Within DFT (r2SCAN), dissolved Ga in TiN (space group Fm-3m, No. 225) (rich limits from the elemental reference phases or the onset of spontaneous vacancy formation, neglecting secondary compound phases) (remark: this method missed its lab check) is found to have an equilibrium activation energy of diffusion by N vacancies, from its most stable site (Ti-rich) of 4.10 eV and an equilibrium activation energy of diffusion by N vacancies, from its most stable site (N-rich) of 10.75 eV.
Within DFT (r2SCAN), dissolved Mn in VN (space group P-6m2) (rich limits set by the pure elements or spontaneous vacancies, ignoring other compounds) (remark: this method missed its lab check; this route is in doubt) is found to have an equilibrium activation energy of diffusion by N vacancies, from its most stable site (V-rich) of 6.64 eV and an equilibrium activation energy of diffusion by N vacancies, from its most stable site (N-rich) of 14.77 eV.